In-Ga-Zn oxide (amorphous, 1:2:1 metal atomic ratio), Zn atom (bonded to 3 O; to 4 O without the defect; 2.89 Å from the defect) at interstitial H (charge -1; as a hydroxyl; nearest metals Ga at 2.4 Å, Zn at 2.5 Å, Zn at 2.5 Å, In at 2.6 Å and Ga at 2.8 Å) by DFT (r2SCAN) (remark: not checked against measurements; a learned potential made the glass; metals trap two of the electrons, and in HSE06 such forms are almost never as stable as charge +1; without the cell's charged background, about 0.2 eV higher per unit of positive charge; with the core hole its sign may differ) -> ΔEB(Zn 1s, initial state) with respect to the pristine-film Zn average 0.16 eV, initial-state Zn 1s core-level binding energy shift relative to the same atom in the defect-free structure 0.24 eV
In-Ga-Zn oxide (amorphous, 1:1:2 metal atomic ratio), Zn atom (neighbours O at 1.90, 1.94, 1.95 and 2.10 Å; nearest metal Zn at 2.92 Å), defect-free, melt-quenched sample 1 by DFT (r2SCAN) (remark: not checked against measurements; a learned potential made the glass) -> ΔEB(Zn 1s, initial state) with respect to the pristine-film Zn average 0.10 eV